First-principles data

We ran r²SCAN with HSE06 band edges on the platinum vacancy (V_Pt) in double perovskite La2MgPtO6 (remark: further charges may be stable) and found that its unpaired electrons (charge 0) is 0.00, its unpaired electrons (charge -3) is 1 and its unpaired electrons (charge -4) is 0.00.

When antisite arsenic on the lithium sublattice (As_Li) in KLi2AsSe4 in No. 121 is calculated with r²SCAN+rVV10 with HSE06 band edges (remark: further charges may be stable), the unpaired electrons (charge +2) is 0.00, the unpaired electrons (charge +1) is 1 and the unpaired electrons (charge 0) is 0.00.